{"compound": "H2S at the β-Si3N4(0001) surface with Cl and NH densities of 6.0 and 6.0 per nm²", "system": "undissociated, 0.67 molecules/nm²", "method": "RPA@PBEsol//r2SCAN+rVV10", "remark": "not checked against measurements", "adsorption energy (negative if bound) [eV]": -0.12}